Formula & Symmetry & Case & Method & Remark & Result \\
\hline
near-interfacial silicon vacancy in a SiO2/Si0.5Ge0.5 heterostructure ((001) orientation, Si0.5Ge0.5 strained in plane to match silicon) & - & 0.9 Å into the Si0.5Ge0.5 from interface 1, at a site bonded to 1 Ge + 2 O + 1 Si, Fermi level at the VBM of Si0.5Ge0.5, against Si & HSE06 & one site in one model; not checked against measurements & E^f (q = -2) 3.20 eV \\
protolytic ligand exchange Hf(N(CH3)2)4 + H2O2 → Hf(N(CH3)2)3(OOH) + HN(CH3)2 in the gas phase & - & - & PW6B95-D3(BJ)//ωB97X-D3(BJ) & the same calculation in ωB97M-V missed its lab check on activation energies; part of the path wasn't followed, so the barrier may be higher & ΔH‡(298 K) relative to separated reactants on the singlet surface -51.3 kJ/mol \\
clean Au(111) & - & ordered monolayer of the amine C4H11N (R-NH2 → RNH2*, R = butyl), coverage 3.92 molecules nm⁻², 2 per surface cell & r2SCAN+rVV10 on rev-vdW-DF2 geometries & this kind of calculation missed its lab check; such changes were mostly too negative; without the herringbone reconstruction; not every molecule is bonded to the surface & Φ_coated − Φ_uncoated -1.83 eV \\
ScAl & Pm-3m, No. 221 & vacancy-mediated Ni diffusion, substituting for Sc, as a complex with a vacant Sc site & r²SCAN & not checked against measurements; the whole cell distorts, so it may depend on the cell's size; an upper bound; activation energies built on it missed their lab check & activation energy for migration in three dimensions 1.83 eV; highest saddle-point energy for solute jumps, relative to the most stable solute–vacancy pair 1.58 eV \\
Ru on the Si site at the (101) twin boundary in C54 TiSi2 & - & 0.80 nm² of boundary area per solute atom, cell axes in order of increasing length a, b, c & PBEsol & not checked against measurements & change in ideal work of separation per segregant atom, Rice-Wang thermodynamic model, segregant at its most favourable site on either fracture surface (negative if embrittling) -0.67 eV \\
HCOOH* dissociation to COOH* and H* on the Rh(111) surface at a Cp precoverage of 1.9 nm⁻² & - & surface cell area 1.57 nm² & r2SCAN+rVV10//rev-vdW-DF2 & the same calculation in rev-vdW-DF2 missed its lab check on clean surfaces' barriers; the slab's lower magnetic state isn't used & transition-state energy relative to the separately adsorbed products 1.27 eV \\
reconstructed hydroxylated tetragonal SrTiO3(001), SrO-terminated, with OH bridging two Sr and lattice OH, after adsorbing 1.7 HCl per nm² & - & 1.21 nm² surface cell & r2SCAN+rVV10 & a rebuilt layer, which a real surface needn't reach & mean Bader charge before modification of surface Sr bonded to 1 Cl of the added atoms 1.63 e; mean Bader charge of surface Sr bonded to 1 added Cl, after modification 1.63 e; dbb(Sr–O), mean over intact back bonds, before modification, surface Sr bonded to 1 added Cl 2.606 Å; mean bond distance from surface Sr carrying 1 added Cl to its back-bonded O neighbours, intact bonds, after modification 2.632 Å \\
hexagonal La2O3 & - & Mn replacing La (MnLa), charge +1, spin 3/2, about Cs symmetry, nucleus: Mn with 4 O at 1.76 to 1.83 Å, part of the defect and with the most spin & HSE06 & transition-metal guests' couplings missed their lab check; this charge is never the stable one; the orbital term is left out, and may be large & ⁵⁵Mn isotropic hyperfine coupling constant -111 MHz; A_aniso(⁵⁵Mn) (A∥ = A_iso + 2A_aniso) -9.81 MHz \\
amorphous Ga-Zn-O with Ga:Zn = 5:1 & - & O atom (bonded to 2 Ga and 1 Zn at 1.81 to 1.93 Å), no defects, quench #8 & HSE06 on r2SCAN geometries & such values missed their lab check; a learned potential made the glass & C_Q(¹⁷O) 5.84 MHz \\
reaction CH3CH(CH2)CH3* → CH3C(CH2)CH3* + H* on Al-terminated θ-CuAl2(001) precovered with 2.7 (Cp) per nm² & - & surface cell area 1.83 nm² & rev-vdW-DF2 & not checked against measurements; the layer rearranges into a higher form than its reference, and a lower one may exist & reaction energy with each species adsorbed separately -0.08 eV \\
amorphous Ga-Zn-O with Ga:Zn = 1:2 & - & O atom (of a hydroxyl; neighbours Zn at 2.06 Å (which has 4 O), Zn at 2.21 Å (4 O), Zn at 2.30 Å (5 O); H at 0.973 Å; 0.97 Å from the defect) at interstitial H (charge +1; as a hydroxyl; nearest metals Zn at 2.5 Å, Zn at 2.5 Å, Zn at 2.7 Å, Zn at 2.9 Å and Zn at 3.2 Å), 1 eV smearing, energy calibration from the experimental ZnO peak position & r2SCAN with half a core hole & such values missed their lab check; a learned potential made the glass; includes a lasting rearrangement of the glass & X-ray absorption onset E_onset at the O K edge (0.25 Mb criterion) 533.39 eV; normalized first moment of the O K-edge XAS spectrum over 528–548 eV 539.31 eV; energy of the 1st of 3 peaks in the oxygen K-edge X-ray absorption spectrum 536.1 eV; photon energy of O K-edge absorption peak 2 of 3 538.3 eV; O K-edge XAS peak energy E_peak (3rd of 3) 540.8 eV \\
hydroxylated monoclinic ZrO2(001), with 7.5 bridging OH per nm² & - & surface O atom (bonded to 2 Zr, and to Al of the adsorbate; 0.1 Å below the adsorbate-free surface's top heavy atom) beside the adsorbed product of the step O-H* + AlEt3 → O-AlEt2* + C2H6, coverage 0.93 per nm² & HSE06 ΔSCF on r2SCAN+rVV10 geometries & its lab check passed, but had no case like this; the product may have lower forms & BE(O 1s) relative to E_vac of the surface prior to adsorption (single-line experimental calibration) 534.72 eV; O 1s CLS relative to the substrate component -0.33 eV \\
the gas-phase abstraction Sc(MeCp)3 + OH → Sc(cyclo[C(CH2)CHCHCHCH])(MeCp)2 + H2O & - & - & r2SCAN-D4//ωB97X-D3(BJ) & the same calculation in ωB97M-V missed its lab check on transition metals' reaction enthalpies & enthalpy of reaction at 298 K -153.3 kJ/mol \\
gas-phase dissociative ionization e⁻ + LaH(NEtMe)2 → La(NEtMe)2 + H⁺ + 2 e⁻ & - & - & r2SCAN-D4//ωB97X-D3(BJ) & not checked against measurements & thermochemical onset at 0 K 16.46 eV \\
clean Co(0001) & - & F atom (bonded to 3 Co of the surface; one of 2 alike) of the adsorbed product of the step WF5* → WF4* + F* (earlier: WF6 dissociates at its bond to F), adsorbate coverage of 1.19 per nm² & r2SCAN on r2SCAN+rVV10 geometries & the product may have lower forms & Bader effective charge of fluorine in the ground state -0.68 e; net Bader charge of the core-ionized fluorine atom, core-hole charge included -0.04 e; Bader electron gain ΔN of the adsorbate in response to core ionization (overestimates the transferred charge) 0.47 \\
amorphous Si3N4 with 4.3 NH2 and 4.3 NH per nm² & - & band of the antisymmetric N-H stretch of NH2 bonded to Si (the higher in wavenumber of 2 such; one mode per cell) at the reacting site after the step N-H* + SiMe3(NMe2) → N-SiMe3* + HNMe2, 1.2 nm² cell & PBEsol & not checked against measurements; one small patch, and a learned potential made the glass; the product may have lower forms; rough, from few k-points & in-plane infrared intensity Ix + Iy per cell 56 km/mol \\
gas-phase reaction LaCl3(C5H5N) → LaCl3 + C5H5N & - & py: pyridine & ωB97M-V//ωB97X-D3(BJ) & not checked against measurements & BDE at 0 K 1.38 eV \\
amorphous In-Ga-O with In:Ga = 2:1 & - & O atom (bonded to 2 In and 1 Ga; 3.36 Å from the defect) at an O vacancy with one H 4.1 Å away (charge -1; as H on metal; the missing O was bonded to 1 In and 2 Ga; the metals nearest to the vacant site are In at 1.6 Å, In at 1.6 Å, In at 2.9 Å, In at 3.2 Å and Ga at 3.5 Å) & LAK on r2SCAN geometries & such values missed their lab check; a learned potential made the glass; metals trap two of the electrons, and in HSE06 such forms are almost never as stable as charge +1 & C_Q(¹⁷O) 5.02 MHz \\
shorted capacitor of tetragonal (P4mm) BaTiO3 (001) on SrO-ended SrRuO3(001) and under TiN(001) & - & 17 cation planes thick, ending in TiO2, cubic perovskite SrRuO3 and rock-salt TiN strained to fit the film, abrupt single-domain model, polarized away from the top interface & r2SCAN+rVV10 & not checked against measurements; the top electrode is strained by up to 6.1%; sensitive to the k-mesh; sensitive to spin; a band edge is near the Fermi level in r2SCAN+rVV10, so carriers may spill into the film & electric displacement field at the center of the film 34.3 μC/cm² \\
PtAl2 & Fm-3m, No. 225 & cubic fluorite phase, isotropic in-plane tensile strain in (111), stress-free along the normal & r²SCAN & past the first instability in r2SCAN & normal stress σ along the in-plane [1-10] direction at the highest point of the stress-strain curve (σ > 0 in tension) 24.5 GPa; in-plane normal stress perpendicular to [1-10] at maximum stress (tension positive) 24.5 GPa; shortest Al–Al bond length at peak stress among bonds present in the unstrained crystal 3.07 Å; largest separation of initially neighboring aluminum atoms at the highest stress reached 3.49 Å; min. Pt-Al distance at max. stress (neighbors defined at zero strain) 2.48 Å; maximum Pt–Al bond length at peak stress (bonds as defined in the unstrained crystal) 2.94 Å \\
SiH3N(CH3)2 adsorbed on Co/Si-terminated CoSi(100) precovered with 1.9 (EtCp) per nm² & - & 1.56 nm² cell & rev-vdW-DF2 & an adsorbed state may be short-lived; it may split as it lands & largest Si-H bond length inside the adsorbate 1.82 Å \\
the aqueous cleavage of the Ge-Ge bond of Ge(GeH3)(OH)2-GeH3 (a cluster model of germanium) by HF & - & no further explicit waters, etchant at 1 mol/L, direct path with no adduct & PBE0-D3(BJ)/SMD//B3LYP-D4 & this method missed its lab check; ωB97M-V's barriers for Ge and SiGe are far above those from measured etch rates & maximum Gibbs energy rise from the reactants or any minimum to a later transition state at 25 °C 177.8 kJ/mol; log10 of the Eyring rate constant per bond (s⁻¹) at 25 °C and 1 M etchant -18.4 \\
amorphous Ta2O5 with 4.7 OH per nm² & - & C atom (in C6H15O3Ti; bonded to 3 H and C; one of 4 alike) of the adsorbed product of the step O-Ti(OiPr)3* + H2O → O-Ti(OH)(OiPr)2* + iPrOH (earlier: Ti(OiPr)4 binds at O-H and loses OiPr as iPrOH), coverage 0.79 per nm² & PBEsol ΔSCF on r2SCAN+rVV10 geometries & not checked against measurements; one small patch, and a learned potential made the glass; the surface is metastable, as it has a lower form; the product may have lower forms & core-level C 1s binding-energy shift (relative to C bonded to 3 H and C in gaseous Ti(OiPr)4) -1.00 eV \\
alpha-Al2O3 & - & H–Ga complex (H_i–Ga_Al), spin state with total moment 1 μB for defect charge 0 and 0 μB for defect charge -1 & HSE06 & one charge is never the lowest (negative U); such barriers missed their lab check, and real ones can be far lower & electron capture barrier Eb (classical, CCD, initial charge state q = 0) 0.22 eV; Marcus barrier height for electron trapping at the defect with charge 0 0.22 eV; classical activation energy for hole capture at charge -1, from the CC diagram 1.06 eV; Marcus-theory energy barrier to hole capture, initial charge -1 0.63 eV \\
In-Ga-Zn oxide (amorphous, 2:1:3 metal atomic ratio) & - & In atom (with a share of the trapped electrons; neighbours O at 2.10, 2.15, 2.22 and 2.37 Å; nearest metal Zn at 2.77 Å; 1.71 Å from the defect) at an O vacancy (charge 0; the missing O was bonded to 2 In, 1 Ga and 1 Zn; nearest metals In at 1.7 Å, Zn at 1.9 Å, Ga at 2.1 Å, In at 2.7 Å and Zn at 3.7 Å) & r²SCAN & not checked against measurements; a learned potential made the glass; with the core hole its sign may differ & ΔEB(In 1s, initial state) with respect to the pristine-film In average 0.20 eV; initial-state ΔBE(In 1s) vs. the same atom without the defect 0.20 eV \\
F impurity in the Σ5 (001) twist GB of fcc Ir & - & Ir substitutional site, 0.7 Å off the boundary plane, 1 solute/0.74 nm² & r²SCAN & this method missed its lab check & solute segregation energy, referenced to a substitutional site in bulk Ir (negative values favour segregation) -1.52 eV \\
C2H6 adsorbed on bare GaAs(110) & - & coverage 0.74 per nm², intact & r2SCAN+rVV10 & - & deformation energy of the substrate 0.00 eV; adsorbate deformation energy 0.01 eV; adsorbate-surface interaction energy E_int at the adsorbed geometry -0.29 eV; change in nonlocal dispersion energy on adsorption -0.16 eV \\
bulk InP (F-43m) in which 1.56% of the indium sites are occupied by mercury (impurity density 3.1×10²⁰ cm⁻³) & - & ordered neutral dopants, r2SCAN+rVV10 lattice parameters of the pristine host, spin-orbit coupling neglected & LAK on r2SCAN geometries & not checked against measurements & EV − EF (undoped host with the same number of holes in jellium) 0.105 eV \\
In-Ga-Zn oxide (amorphous, 3:1:2 metal atomic ratio) & - & H atom (neighbours Zn at 1.65 Å (which has 3 O), Zn at 1.87 Å (3 O); nearest O at 2.39 and 2.74 Å) at an O vacancy with one H 2.8 Å away (charge -1; as H on metal; the missing O was bonded to 2 In, 1 Ga and 1 Zn; the metals nearest to the vacant site are In at 1.5 Å, In at 2.1 Å, Zn at 2.2 Å, Ga at 2.2 Å and Ga at 3.4 Å) & LAK on r2SCAN geometries & such values missed their lab check, which had only other elements; a learned potential made the glass; metals trap two of the electrons, and in HSE06 such forms are almost never as stable as charge +1 & ²H QCC (C_Q) 0.049 MHz; electric-field-gradient (EFG) asymmetry η 0.48 \\
In-Ga-Zn oxide (amorphous, 2:3:1 metal atomic ratio) & - & Ga atom (bonded to 5 O; 3.90 Å from the defect) at an O vacancy with one H 2.1 Å away (charge -1; as H on metal; the missing O was bonded to 1 In and 2 Ga; the metals nearest to the vacant site are Ga at 1.6 Å, Ga at 1.6 Å, In at 2.3 Å, Ga at 3.5 Å and Ga at 3.8 Å) & HSE06 on r2SCAN geometries & such values missed their lab check; a learned potential made the glass; metals trap two of the electrons, and in HSE06 such forms are almost never as stable as charge +1 & ⁷¹Ga quadrupole coupling constant (C_Q) -37.1 MHz \\
Sn2 cluster on Pt(111) & - & lowest-energy flat-lying configuration & r2SCAN+rVV10 & the program warned about an electronic state & d_min(Sn-Sn) in the cluster 3.68 Å; shortest distance to a surface Pt atom 2.61 Å; sum of the Bader charges of the cluster atoms 1.56 e; net spin magnetization of the cluster by Hirshfeld partitioning 0.0 μB; adhesion energy relative to the free cluster frozen in its supported geometry (positive = bound) 9.52 eV \\
amorphous Ga-Zn-O with Ga:Zn = 1:1 & - & Ga atom (bonded to 4 O; 3.85 Å from the defect) at interstitial H (charge -1; as a hydroxyl; nearest metals Zn at 2.5 Å, Zn at 2.6 Å, Zn at 3.0 Å, Ga at 3.0 Å and Zn at 3.2 Å) & r²SCAN & not checked against measurements; a learned potential made the glass; metals trap two of the electrons; without the cell's charged background, about 0.2 eV higher per unit of positive charge; with the core hole its sign may differ & ΔEB(Ga 1s, initial state) with respect to the pristine-film Ga average 0.19 eV; initial-state ΔBE(Ga 1s) vs. the same atom without the defect -0.02 eV \\